DFT-PBEsol predicts that the C54 TiSi2(001) / about 5 Å of melt-quenched TiN / C54 TiSi2(001) junction (the lowest in energy of 3 small samples, listed from the bottom up, close-packed rows parallel, with a the shortest axis and c the longest) (remark: the same calculation in r2SCAN missed its lab check; a learned potential made the glass; the film has reacted with the leads; the parted faces rebuild) has a relaxed work of separation at the weakest unrelaxed cut of 3.50 J m-2.
ωB97X-D3(BJ) predicts that gaseous Mo(NH2) (name: amidomolybdenum) (remark: a structure keeps a stray imaginary mode) has an interatomic distance d(Mo-N) of 1.971 Å.
RPBE//rev-vdW-DF2 gives CH₃CH₂CH₃(a) → CH₃CH₂CH₂(a) + H(a) on the Cu(111) facet (remark: not checked against measurements) a reaction energy with each species adsorbed separately of 1.22 eV.
DFT-r2SCAN predicts that an O atom (of a hydroxyl; neighbours Ga at 2.06 Å (which has 5 O), In at 2.12 Å (5 O), Zn at 2.21 Å (4 O); H at 0.980 Å; 0.98 Å from the defect) at interstitial H (charge -1; as a hydroxyl; nearest metals In at 2.5 Å, Zn at 2.6 Å, Ga at 2.6 Å, In at 2.6 Å and In at 3.0 Å) in amorphous In-Ga-Zn-O (In:Ga:Zn = 2:1:1) (remark: such values missed their lab check; a learned potential made the glass; it may ionize in a larger cell; metals trap two of the electrons, and in HSE06 such forms are almost never as stable as charge +1; includes a lasting rearrangement of the glass) has a NQCC C_Q for ¹⁷O of -5.00 MHz and a quadrupolar asymmetry parameter η_Q of 0.30.
DFT-HSE06 predicts that a phosphorus atom occupying a sulfur lattice site in zinc blende CdS [#216] (remark: a charge may not be stable; not checked against measurements) has an emission FWHM at 300 K for electron capture in charge state 0 of 0.37 eV.
rev-vdW-DF2//r2SCAN+rVV10 predicts that the reaction [C4H9S]* + MoO2Cl2 → Cl* + [C4H9S]MoO2Cl at a full inhibitor layer of butanethiol (bound by BuSH + OH* → C4H9S* + H2O; 3.3 per nm²), less one molecule per cell, on amorphous HfO2 with 6.7 OH per nm² (1.19 nm² cell) (remark: not checked against measurements; one patch of a glass that a learned potential made) has a reaction energy to the adsorbed products, relative to the separated reactants of -0.71 eV and a reaction energy to the fully separated products, referenced to the separated reactants of 0.06 eV.
ωB97M-V//r2SCAN+rVV10 predicts that the reaction O-H* + MoO2(acac)2 → O-MoO(OH)(acac)2* (MoO2(acac)2 = bis(acetylacetonato)dioxomolybdenum) on β-Si3N4(0001) with 6.0 OH and 6.0 NH per nm² (1.50 nm² cell) (remark: r2SCAN+rVV10 missed its lab check on barriers; a higher saddle may lie on the way; an unconfirmed saddle; the slab has a lower form) has an E_a from the adsorbed state of 1.50 eV and a saddle-point energy relative to the isolated reactants of 0.12 eV.
LAK on r2SCAN geometries predicts that an O atom (bonded to 3 In and 1 Zn; 2.65 Å from the defect) at an O vacancy holding one H (charge +1; as H on metal; the missing O was bonded to 1 In and 2 Zn; nearest metals Zn at 1.9 Å, In at 2.0 Å, Zn at 2.0 Å, In at 3.2 Å and Zn at 3.3 Å) in amorphous oxide of In and Zn in the atomic ratio 1:2 (remark: such values missed their lab check; a learned potential made the glass) has a NQCC C_Q for ¹⁷O of 2.60 MHz.
DFT-r2SCAN gives an O atom (bonded to 3 In and 1 Zn; 2.41 Å from the defect) at interstitial H (charge -1; as H on metal; nearest metals In at 1.9 Å, In at 1.9 Å, In at 2.5 Å, In at 2.8 Å and Zn at 3.3 Å) in amorphous In-Ga-Zn-O (In:Ga:Zn = 5:1:3) (remark: such values missed their lab check; a learned potential made the glass; usually not the lowest form at this charge) a NQCC C_Q for ¹⁷O of 3.17 MHz and a quadrupolar asymmetry parameter η_Q of 0.59.
harmonic transition-state theory on rev-vdW-DF2 predicts that the elementary step WF₆* + Si* → WF₅* + SiF* on W(110) (remark: this method missed its lab check on barriers; an adsorbed state has a lower form, perhaps behind a barrier) has a log10 of the forward rate coefficient in s⁻¹ per surface site at 200 °C, for unit coverages of the reactants of 5.5, a log10 of the forward rate coefficient in s⁻¹ per surface site at 300 °C, for unit coverages of the reactants of 6.9 and a log10 of the forward rate coefficient in s⁻¹ per surface site at 400 °C, for unit coverages of the reactants of 7.8.
ωB97M-V/SMD//B3LYP-D4 with no outer waters predicts that aqueous [Hf(SO4)2(H2O)4] (dodecahedral, singlet, ligand bound by 4 sulfuryl O; ligand, in any protonation state: sulfate) has an E_HOMO of -10.573 eV, a lowest unoccupied MO energy (orbital may be spatially diffuse) of 0.476 eV, an implicit-solvent free energy of solvation of -413.2 kJ mol⁻¹ and a dipole magnitude of 28.34 D.
rev-vdW-DF2 gives CNH* dissociation into NH* and C* on the Al/Rh-terminated RhAl(110) surface a carbon-nitrogen distance in the activated complex (bond being broken) of 1.91 Å, an abs(ν_imag) at the TS, rigid slab of 455 cm⁻¹, a net QTAIM charge on the adsorbate in the transition state of -1.49 e and a ΔE_ZPE‡ for the forward reaction of -0.02 eV.
rev-vdW-DF2 on r2SCAN+rVV10 geometries gives single Ir atom on freestanding pristine monolayer InSe (remark: not checked against measurements) a trans-sheet penetration energy barrier measured from the deepest adsorption or binding site of 1.81 eV.
rev-vdW-DF2//r2SCAN+rVV10 gives the reaction SiH2Cl* → SiH2* + Cl* (decomposition of an adsorbed fragment; the group's Cl moves to a surface Si atom that is three or more bonds from its site, and its Si atom bonds to a surface Si atom that is two bonds from its site) at the two atoms of one dimer (Si-SiH2Cl and Si-Cl) on otherwise clean Si(001)-2×1, strained by +3.0% in its plane (2.51 nm² cell) (remark: r2SCAN+rVV10 missed its lab check on barriers; a bare dimer is flat rather than buckled in some state; its electronic state is in doubt; on this stretched face a flat dimer may be lower; the path was followed in a higher electronic state) an E_a,rev of 0.92 eV.
DFT-r2SCAN gives an O atom (bonded to 4 Zn; 3.35 Å from the defect) at an O vacancy holding one H (charge +1; as H on metal; the missing O was bonded to 1 In, 1 Ga and 2 Zn; nearest metals Zn at 1.9 Å, Zn at 2.0 Å, Ga at 2.9 Å, Ga at 3.0 Å and In at 3.7 Å) in amorphous In-Ga-Zn-O (In:Ga:Zn = 4:2:3) (remark: not checked against measurements; a learned potential made the glass; includes a lasting rearrangement of the glass; without the cell's charged background, about 0.2 eV higher per unit of positive charge; with the core hole its sign may differ) an initial-state oxygen 1s core-electron binding energy minus its mean value in the film without defects of 0.16 eV and an initial-state ΔBE(O 1s) vs. the same atom without the defect of 0.00 eV.
CCSD(T)//ωB97X-D3(BJ) predicts that the MoCl₂⁻ + CO channel of dissociative attachment to MoCl₂(CO) in the gas phase (remark: not checked against measurements; a ground state's spin is unsure) has a thermochemical reaction threshold ΔE(0 K) of -1.48 eV.
optB88-vdW//rev-vdW-DF2 predicts that an adsorbed layer of chlorine atoms on the Si termination of HfSi(210) (lattice constants a > c > b) (surface cell area 1.07 nm²) (remark: not checked against measurements; at best metastable in rev-vdW-DF2) has a mean energy of formation per adsorbate from Cl₂(g) at 11.2 per nm² of -1.84 eV and a mean energy of formation per adsorbate from Cl₂(g) at 12.2 per nm² of -1.70 eV.
DFT-PBEsol predicts that 1L-SnS (SnS-type) (at +4% strain along the zigzag axis with the other axis held, in a form with the polar displacement turned along the zigzag axis, on the polar form's lattice) (remark: not checked against measurements; the polar form is unstable) has an energy relative to the polar phase of -16.64 meV per 4-atom cell.
PBE0-D3(BJ)//ωB97X-D3(BJ) gives the gas-phase EI fragmentation SnBr₂ + e⁻ → [SnBr]⁺ + Br + 2e⁻ (remark: not checked against measurements) a thermochemical reaction threshold ΔE(0 K) of 10.48 eV.
DFT-HSE06 predicts that Ga migration by the interstitial mechanism in HfZrO4 [Pc] (an ordered alloy, path: the lowest for long-range travel along one line, charge +3) (remark: a rival form or path lies close; not checked against measurements) has a ΔV_m (> 0 if the migration barrier rises under compression) of -2.2 Å³, a ∂E_m/∂ε_biax in the (001) plane, tensile strain positive of 76 meV/% and a dE_m/dε (uniaxial stress ∥ [100], tensile ε > 0) of 31 meV/%.
ωB97M-V/SMD//B3LYP-D4 predicts that the transition state in the aqueous cleavage of the Hf-O bond of Hf(OH)3-OHf(OH)3 (a cluster model of HfO2) by OH⁻ (no further explicit waters, etchant at 1 mol/L, hydrolysis; at this point: Hf-O breaks) has a Hf–O(leaving group) Wiberg bond index of 0.08, a partial charge on the central Hf from IAO population analysis of 1.81 e and a partial charge on the leaving oxygen from intrinsic atomic orbital analysis of -0.96 e.
optB88-vdW//rev-vdW-DF2 predicts that Si(CH3)2(OC(CF3)(CHC(CF3)(O))) adsorbed on Ir(111) (remark: the same calculation in rev-vdW-DF2 missed its lab check) has a formation energy relative to CH₄(g), SiH₄(g), H₂O(g), HF(g) and H₂(g) of 6.47 eV.
DFT-r2SCAN gives a complex of a lithium atom occupying a gallium lattice site and the oxygen vacancy in beta-Ga₂O₃ [#12] (lowest-energy structure taken separately for each charge) (remark: not checked against measurements) a relaxation volume ΔV_rel of the 0 charge state of 1.3 Å³, a slope of the defect formation energy versus biaxial strain in the (001) plane (tensile positive) for charge state 0 of -16 meV/% and a strain derivative of the defect formation energy under uniaxial tension along [100], charge state 0 of 34 meV/%.
LAK on r2SCAN geometries predicts that an O atom (bonded to 3 In and 1 Ga at 2.11 to 2.22 Å) in amorphous In-Ga oxide (In:Ga = 2:1) (defect-free, quenched sample 2) (remark: such values missed their lab check; a learned potential made the glass) has a NQCC C_Q for ¹⁷O of -1.93 MHz.
r2SCAN-D4//ωB97X-D3(BJ) gives gaseous CoF3 (name: cobalt trifluoride) (remark: not checked against measurements) a vertical ionisation energy (VIE) of 12.45 eV, a vertical electron affinity of 2.76 eV, an adiabatic electron affinity of 3.14 eV and a vertical electron detachment energy of the anion of 3.69 eV.
PBEsol on r2SCAN+rVV10 geometries gives Si-doped rutile TiO₂ (1 Si replacing Ti in 8 formula units) (fully strained (101) epi film on RuO₂, SG P1̄, ideal rutile a, b, c axes) (remark: not checked against measurements) a site-averaged aa component of the O Born effective charge tensor of -2.95 e, an avg. O Born effective charge (BEC, bb component) of -2.84 e and an average dynamical effective charge of oxygen in the c direction of -3.49 e.
DFT-r2SCAN predicts that an O atom (neighbours Ga at 1.96 Å (which has 4 O), Ga at 1.96 Å (5 O), Ga at 2.01 Å (5 O), Ga at 2.12 Å (4 O); 2.38 Å from the defect) at an O vacancy (charge +1; the missing O was bonded to 2 Ga and 1 Zn; nearest metals Ga at 1.6 Å, Ga at 1.7 Å, Zn at 2.2 Å, Ga at 2.9 Å and Ga at 3.2 Å) in amorphous oxide of Ga and Zn in the atomic ratio 5:1 (remark: not checked against measurements; a learned potential made the glass; this form is never the stable one in HSE06) has a ¹⁷O isotropic hyperfine coupling constant of -154 MHz, a ¹⁷O HFC tensor principal value of least magnitude of -132 MHz, a ¹⁷O HFC tensor principal value of intermediate magnitude of -133 MHz and a largest-magnitude principal value of the ¹⁷O hyperfine tensor of -197 MHz.
r2SCAN+rVV10 gives Ir adatom on free-standing O-doped 1H-MoTe₂ monolayer (one upper-face Te replaced by O) (at its adsorption site for approach from above) (remark: this method missed its lab check) a z coordinate relative to the sheet's mid-plane of 1.80 Å.
RPBE//rev-vdW-DF2 predicts that the reaction NiCl2* + Si* → NiCl* + SiCl* on Si-terminated NiSi2(111) (remark: this method puts whole depositions too far uphill) has a reaction energy with each species adsorbed separately of -0.42 eV.
RPBE gives the Σ39 (752)[-111] symmetric tilt grain boundary in fcc Rh (remark: the same calculation in r2SCAN missed its lab check) a σ_GB (grain boundary energy) of 1.416 J m-2.
CCSD(T)//ωB97X-D3(BJ) predicts that the gas-phase ion-pair formation e⁻ + MgCp → Mg⁺ + Cp⁻ + e⁻ (remark: not checked against measurements) has a thermochemical reaction threshold ΔE(0 K) of 7.80 eV.
DFT-HSE06 gives tetragonal CoIn₃ [#136] (relaxed using the r2SCAN functional) a ρλ along the a axis at constant λ of 45.6 ×10⁻¹⁶ Ω m², a c-axis ρ₀λ figure of merit in the constant-mean-free-path approximation of 43.0 ×10⁻¹⁶ Ω m² and a resistivity scaling figure of merit ρλ (constant-λ approximation, from orientation-averaged σ) of 44.7 ×10⁻¹⁶ Ω m².